the reaction MoO(NH)(OH)Cl* → MoO(NH)Cl* + OH* on Mo/N-terminated β-Mo2N(001)
functional: harmonic transition-state theory on r2SCAN+rVV10//rev-vdW-DF2
remark: the same calculation in rev-vdW-DF2 missed its lab check on barriers
log10(k_f/s⁻¹) at 200 °C: 2.4
log10(k_f/s⁻¹) at 300 °C: 4.3
log10(k_f/s⁻¹) at 400 °C: 5.7
base-10 logarithm of the per-site reverse rate constant in s⁻¹ at 300 °C and unit coverages: 12.4

reaction Ir(EtCp)(cod)* + O* → Ir(EtCp)* + cyclo[CH(O)CH2CH2CHCHCH2CH2CH]* on Ir(111), cod: 1,5-cyclooctadiene
functional: harmonic transition-state theory on rev-vdW-DF2
remark: this method missed its lab check on barriers; the path may rise further; only an estimate, as no saddle converged
log10 of the site-normalized forward rate constant in s⁻¹ at unit coverages, 200 °C: 9.2
log10 of the site-normalized forward rate constant in s⁻¹ at unit coverages, 300 °C: 9.6
log10 of the site-normalized forward rate constant in s⁻¹ at unit coverages, 400 °C: 9.9
base-10 logarithm of the per-site reverse rate constant in s⁻¹ at 300 °C and unit coverages: -7.3

MoOI4* dissociation to MoOI3* + I* at the (321) surface of molybdenum
functional: harmonic transition-state theory on rev-vdW-DF2
remark: this method missed its lab check on barriers
log10(k_f/s⁻¹) at 200 °C: 7.3
log10(k_f/s⁻¹) at 300 °C: 8.2
log10(k_f/s⁻¹) at 400 °C: 8.8
log10 γ at 300 °C, γ = reaction probability per gas-surface collision: 0.0

RuO4* → RuO3* + O* on Ru(0001) precovered with 5.9 NH/nm², surface cell area 1.02 nm²
functional: harmonic transition-state theory on rev-vdW-DF2
remark: this method missed its lab check on clean surfaces' barriers; an adsorbed state may be short-lived; may be too fast, as any rise to the separated fragments isn't counted
log10(k_f/s⁻¹) at 200 °C: 12.4
log10(k_f/s⁻¹) at 300 °C: 12.4
log10(k_f/s⁻¹) at 400 °C: 12.5

reaction Si(CH3)3(N(C(CH3)(NCH(CH3)2))(CH(CH3)2))* → iPr-amd* + Si(CH3)3* on Co(0001), iPr-amd: N,N'-diisopropylacetamidinate
functional: harmonic transition-state theory on rev-vdW-DF2
remark: this method missed its lab check on barriers
log10(k_f/s⁻¹) at 200 °C: -3.9
log10(k_f/s⁻¹) at 300 °C: -1.4
log10(k_f/s⁻¹) at 400 °C: 0.4
base-10 logarithm of the per-site reverse rate constant in s⁻¹ at 300 °C and unit coverages: -11.3
log10 γ at 300 °C, γ = reaction probability per gas-surface collision: -11.5

SiF2(ads) → SiF(ads) + F(ads) on Si-terminated CoSi2(111)
functional: harmonic transition-state theory on r2SCAN+rVV10//rev-vdW-DF2
remark: the same calculation in rev-vdW-DF2 missed its lab check on barriers
log10(k_f/s⁻¹) at 200 °C: 0.9
log10(k_f/s⁻¹) at 300 °C: 3.0
log10(k_f/s⁻¹) at 400 °C: 4.4
base-10 logarithm of the per-site reverse rate constant in s⁻¹ at 300 °C and unit coverages: 4.2
log10 γ at 300 °C, γ = reaction probability per gas-surface collision: 0.0

SiCl3F* dissociation to SiCl3* + F* over the hexagonal MoSi2(10-11) surface with Si termination
functional: harmonic transition-state theory on optB88-vdW//rev-vdW-DF2
remark: the same calculation in rev-vdW-DF2 missed its lab check on barriers
log10(k_f/s⁻¹) at 200 °C: 1.0
log10(k_f/s⁻¹) at 300 °C: 3.0
log10(k_f/s⁻¹) at 400 °C: 4.4
base-10 logarithm of the per-site reverse rate constant in s⁻¹ at 300 °C and unit coverages: 1.1
log10 γ at 300 °C, γ = reaction probability per gas-surface collision: -8.9

reaction Ti(N(CH3)2)2Cl* → Ti(N(CH3)2)2* + Cl* on N/Ti-terminated TiN(100)
functional: harmonic transition-state theory on r2SCAN+rVV10//rev-vdW-DF2
remark: the same calculation in rev-vdW-DF2 missed its lab check on barriers
log10(k_f/s⁻¹) at 200 °C: 2.5
log10(k_f/s⁻¹) at 300 °C: 4.3
log10(k_f/s⁻¹) at 400 °C: 5.6
base-10 logarithm of the per-site reverse rate constant in s⁻¹ at 300 °C and unit coverages: 9.1